Computed values

| Crystal | Space group | Method | Compression modulus [GPa] |
|---|---|---|---|
| ZrSnO3 | R-3 | r2SCAN+rVV10 | 40 |